DFT results

When LaPd3Au9 in C2/m is calculated with r²SCAN, the interband part of Im ε(ω) at a photon energy of 3 eV is 12 and the interband part of Im ε(ω) at a photon energy of 5 eV is 5.6.